amorphous In-Ga-Zn-O (In:Ga:Zn = 3:1:2), O atom (bonded to 2 In and 2 Ga at 1.87 to 2.42 Å), pristine structure from quench run 7; LAK on r2SCAN geometries (remark: such values missed their lab check; a learned potential made the glass; the sign means little, as η is near 1); quadrupole coupling C_Q of ¹⁷O 2.18 MHz
InGaZnO4 in a low-density amorphous state at 5.24 g/cm³, O atom (bonded to 3 In and 1 Ga; 2.37 Å from the defect) at an O vacancy (charge +2; the missing O was bonded to 2 In and 1 Ga; nearest metals In at 2.4 Å, Ga at 2.5 Å, In at 2.6 Å, Ga at 3.2 Å and In at 3.4 Å); r²SCAN (remark: such values missed their lab check; a learned potential made the glass); quadrupole coupling C_Q of ¹⁷O 0.75 MHz; field-gradient asymmetry η 0.83
amorphous In-Ga-Zn-O (In:Ga:Zn = 1:1:2), O atom (bonded to 2 In and 1 Ga; 3.53 Å from the defect) at interstitial H (charge -1; as a hydroxyl; nearest metals In at 2.5 Å, In at 2.6 Å, In at 2.8 Å, Zn at 2.8 Å and Ga at 3.0 Å); HSE06 on r2SCAN geometries (remark: such values missed their lab check; a learned potential made the glass; metals trap two of the electrons, and in HSE06 such forms are almost never as stable as charge +1; includes a lasting rearrangement of the glass); quadrupole coupling C_Q of ¹⁷O 4.28 MHz
In2O3 (amorphous), O atom (bonded to 4 In at 2.09 to 2.31 Å) (the higher in coupling of 2 such), pristine structure from quench run 3; LAK on r2SCAN geometries (remark: such values missed their lab check; a learned potential made the glass); quadrupole coupling C_Q of ¹⁷O 2.85 MHz
amorphous oxide of In and Zn in the atomic ratio 1:2, O atom (bonded to 1 In and 3 Zn; 3.41 Å from the defect) at interstitial H (charge -1; as a hydroxyl; nearest metals Zn at 2.5 Å, Zn at 2.5 Å, Zn at 2.7 Å, In at 2.9 Å and Zn at 3.1 Å); LAK on r2SCAN geometries (remark: such values missed their lab check; a learned potential made the glass; it may ionize in a larger cell; metals trap two of the electrons, and in HSE06 such forms are almost never as stable as charge +1; includes a lasting rearrangement of the glass); quadrupole coupling C_Q of ¹⁷O 1.86 MHz
amorphous oxide of In and Ga in the atomic ratio 1:1, O atom (bonded to 3 In and 1 Ga at 1.91 to 2.35 Å), pristine structure from quench run 2; r2SCAN with semicore states (remark: such values missed their lab check; a learned potential made the glass); quadrupole coupling C_Q of ¹⁷O -3.44 MHz
amorphous oxide of Ga and Zn in the atomic ratio 1:2, O atom (bonded to 3 Ga and 1 Zn; to 2 Ga and 2 Zn without the defect; 3.07 Å from the defect) at interstitial H (charge -1; as H on metal; nearest metals Zn at 1.6 Å, Zn at 1.6 Å, Zn at 2.6 Å, Zn at 2.8 Å and Zn at 3.5 Å); r²SCAN (remark: such values missed their lab check; a learned potential made the glass; usually not the lowest form at this charge; includes a lasting rearrangement of the glass; the sign means little, as η is near 1); quadrupole coupling C_Q of ¹⁷O -2.16 MHz; field-gradient asymmetry η 0.97
amorphous Ga-Zn oxide (Ga:Zn = 5:1), O atom (bonded to 3 Ga at 1.86 to 1.92 Å) (the highest in coupling of 3 such), defect-free, quenched sample 2; r²SCAN (remark: such values missed their lab check; a learned potential made the glass); quadrupole coupling C_Q of ¹⁷O 6.16 MHz; field-gradient asymmetry η 0.44
amorphous In-Ga-Zn-O (In:Ga:Zn = 5:1:6), O atom (bonded to 2 In and 2 Zn; 2.53 Å from the defect) at interstitial H (charge -1; as a hydroxyl; nearest metals Zn at 2.3 Å, In at 2.6 Å, In at 2.8 Å, Zn at 2.9 Å and In at 2.9 Å); HSE06 on r2SCAN geometries (remark: such values missed their lab check; a learned potential made the glass; it may ionize in a larger cell; metals trap two of the electrons, and in HSE06 such forms are almost never as stable as charge +1); quadrupole coupling C_Q of ¹⁷O 1.68 MHz
amorphous In-Ga-Zn-O (In:Ga:Zn = 2:1:3), O atom (bonded to 2 In, 1 Ga and 1 Zn; 3.25 Å from the defect) at an O vacancy (charge +2; the missing O was bonded to 2 In, 1 Ga and 1 Zn; nearest metals In at 2.2 Å, Ga at 2.3 Å, In at 2.3 Å, Zn at 2.9 Å and Zn at 3.4 Å); LAK on r2SCAN geometries (remark: such values missed their lab check; a learned potential made the glass; includes a lasting rearrangement of the glass); quadrupole coupling C_Q of ¹⁷O 1.65 MHz
amorphous In-Ga-Zn-O (In:Ga:Zn = 2:2:1), O atom (bonded to 3 Ga at 1.85 to 2.07 Å), pristine structure from quench run 3; r²SCAN (remark: such values missed their lab check; a learned potential made the glass); quadrupole coupling C_Q of ¹⁷O 5.34 MHz; field-gradient asymmetry η 0.14
amorphous In-Ga-Zn-O (In:Ga:Zn = 4:2:3), O atom (bonded to 1 In and 3 Zn at 2.00 to 2.21 Å), pristine structure from quench run 2; HSE06 on r2SCAN geometries (remark: such values missed their lab check; a learned potential made the glass); quadrupole coupling C_Q of ¹⁷O -3.40 MHz
amorphous oxide of In and Zn in the atomic ratio 1:1, O atom (bonded to 2 In and 2 Zn at 2.02 to 2.17 Å), pristine structure from quench run 1; r²SCAN (remark: such values missed their lab check; a learned potential made the glass); quadrupole coupling C_Q of ¹⁷O -2.61 MHz; field-gradient asymmetry η 0.62
amorphous In-Ga-Zn-O (In:Ga:Zn = 2:1:1), O atom (bonded to 3 In and 1 Ga at 1.92 to 2.42 Å), pristine structure from quench run 2; r2SCAN with semicore states (remark: such values missed their lab check; a learned potential made the glass); quadrupole coupling C_Q of ¹⁷O 1.36 MHz
amorphous In-Zn oxide (In:Zn = 2:1), O atom (bonded to 1 In and 3 Zn; 3.23 Å from the defect) at an O vacancy (charge 0; the missing O was bonded to 2 In and 2 Zn; nearest metals In at 1.7 Å, Zn at 2.2 Å, In at 2.4 Å, Zn at 2.6 Å and Zn at 3.3 Å); r²SCAN (remark: such values missed their lab check; a learned potential made the glass); quadrupole coupling C_Q of ¹⁷O -1.62 MHz; field-gradient asymmetry η 0.40
amorphous oxide of In and Ga in the atomic ratio 1:2, O atom (bonded to 2 In and 1 Ga; 3.73 Å from the defect) at interstitial H (charge +1; as a hydroxyl; nearest metals Ga at 2.5 Å, In at 2.6 Å, In at 2.6 Å, In at 2.9 Å and In at 2.9 Å); r²SCAN (remark: such values missed their lab check; a learned potential made the glass; includes a lasting rearrangement of the glass); quadrupole coupling C_Q of ¹⁷O 4.81 MHz; field-gradient asymmetry η 0.29
amorphous In-Ga-Zn oxide (In:Ga:Zn = 1:3:6), O atom (bonded to 1 Ga and 3 Zn at 1.88 to 2.19 Å), defect-free, quenched sample 3; r2SCAN with semicore states (remark: such values missed their lab check; a learned potential made the glass); quadrupole coupling C_Q of ¹⁷O 2.52 MHz
amorphous In-Ga-Zn-O (In:Ga:Zn = 1:3:2), O atom (bonded to 1 In, 1 Ga and 2 Zn at 1.88 to 2.28 Å), pristine structure from quench run 5; HSE06 on r2SCAN geometries (remark: such values missed their lab check; a learned potential made the glass); quadrupole coupling C_Q of ¹⁷O -1.75 MHz
amorphous In-Ga-Zn oxide (In:Ga:Zn = 2:1:2), O atom (bonded to 1 In and 2 Zn; 2.31 Å from the defect) at interstitial H (charge +1; as a hydroxyl; nearest metals Zn at 2.5 Å, Zn at 2.6 Å, In at 2.8 Å, Zn at 2.9 Å and Zn at 3.0 Å); LAK on r2SCAN geometries (remark: such values missed their lab check; a learned potential made the glass); quadrupole coupling C_Q of ¹⁷O 2.91 MHz
Ga2O3 (amorphous), O atom (bonded to 4 Ga; 2.95 Å from the defect) at an O vacancy holding one H (charge +1; as H on metal; the missing O was bonded to 3 Ga; nearest metals Ga at 1.7 Å, Ga at 1.9 Å, Ga at 2.5 Å, Ga at 3.1 Å and Ga at 3.5 Å); LAK on r2SCAN geometries (remark: such values missed their lab check; a learned potential made the glass); quadrupole coupling C_Q of ¹⁷O 2.45 MHz
amorphous In-Ga-Zn-O (In:Ga:Zn = 1:1:4), O atom (bonded to 1 In, 1 Ga and 1 Zn; to 1 In, 1 Ga and 2 Zn without the defect; 1.74 Å from the defect) at an O vacancy (charge +2; the missing O was bonded to 1 In, 1 Ga and 1 Zn; nearest metals Ga at 1.9 Å, In at 2.1 Å, Zn at 2.3 Å, Zn at 3.2 Å and Zn at 3.3 Å); LAK on r2SCAN geometries (remark: such values missed their lab check; a learned potential made the glass; includes a lasting rearrangement of the glass); quadrupole coupling C_Q of ¹⁷O 4.50 MHz
amorphous oxide of In and Ga in the atomic ratio 1:5, O atom (bonded to 2 In and 2 Ga at 1.95 to 2.27 Å), pristine structure from quench run 1; r²SCAN (remark: such values missed their lab check; a learned potential made the glass); quadrupole coupling C_Q of ¹⁷O 3.26 MHz; field-gradient asymmetry η 0.41
amorphous In-Ga-Zn-O (In:Ga:Zn = 2:3:1), O atom (bonded to 1 In and 2 Ga; 3.28 Å from the defect) at interstitial H (charge +1; as a hydroxyl; nearest metals Ga at 2.4 Å, Ga at 2.5 Å, Ga at 2.8 Å, Ga at 2.8 Å and In at 3.2 Å); HSE06 on r2SCAN geometries (remark: such values missed their lab check; a learned potential made the glass); quadrupole coupling C_Q of ¹⁷O 5.30 MHz
amorphous In-Ga-Zn oxide (In:Ga:Zn = 10:1:1), O atom (neighbours In at 2.07 Å (which has 5 O), In at 2.19 Å (5 O), In at 2.29 Å (5 O), In at 2.43 Å (6 O); 3.05 Å from the defect) at an O vacancy holding one H (charge -1; as H on metal; the missing O was bonded to 4 In; nearest metals In at 1.7 Å, In at 1.9 Å, In at 2.2 Å, In at 3.1 Å and In at 3.7 Å); r²SCAN (remark: such values missed their lab check; a learned potential made the glass; it may ionize in a larger cell; metals trap two of the electrons, and in HSE06 such forms are almost never as stable as charge +1); quadrupole coupling C_Q of ¹⁷O 2.79 MHz; field-gradient asymmetry η 0.64
amorphous oxide of In and Zn in the atomic ratio 5:1, O atom (bonded to 4 In and 1 Zn at 2.21 to 2.38 Å), pristine structure from quench run 1; LAK on r2SCAN geometries (remark: such values missed their lab check; a learned potential made the glass); quadrupole coupling C_Q of ¹⁷O 1.42 MHz
amorphous oxide of In and Zn in the atomic ratio 1:5, O atom (bonded to 2 In and 2 Zn; 1.79 Å from the defect) at interstitial H (charge +1; as a hydroxyl; nearest metals Zn at 2.4 Å, In at 2.8 Å, Zn at 2.8 Å, Zn at 2.8 Å and In at 2.9 Å); r²SCAN (remark: such values missed their lab check; a learned potential made the glass; includes a lasting rearrangement of the glass); quadrupole coupling C_Q of ¹⁷O 2.92 MHz; field-gradient asymmetry η 0.73
amorphous oxide of In and Zn in the atomic ratio 1:3, O atom (bonded to 3 In and 2 Zn; to 2 In and 2 Zn without the defect; 3.31 Å from the defect) at interstitial H (charge -1; as H on metal; nearest metals Zn at 1.6 Å, Zn at 1.9 Å, In at 2.9 Å, Zn at 3.0 Å and Zn at 3.0 Å); r²SCAN (remark: such values missed their lab check; a learned potential made the glass; usually not the lowest form at this charge); quadrupole coupling C_Q of ¹⁷O -2.21 MHz; field-gradient asymmetry η 0.38
amorphous In-Ga-Zn-O (In:Ga:Zn = 1:2:1), O atom (bonded to 2 Ga and 1 Zn; 2.77 Å from the defect) (the higher in coupling of 2 such) at an O vacancy holding one H (charge -1; as H on metal; the missing O was bonded to 1 In, 1 Ga and 1 Zn; nearest metals Ga at 1.7 Å, In at 2.1 Å, Zn at 2.5 Å, Ga at 2.9 Å and Ga at 3.1 Å); HSE06 on r2SCAN geometries (remark: such values missed their lab check; a learned potential made the glass; it may ionize in a larger cell; metals trap two of the electrons, and in HSE06 such forms are almost never as stable as charge +1); quadrupole coupling C_Q of ¹⁷O 3.86 MHz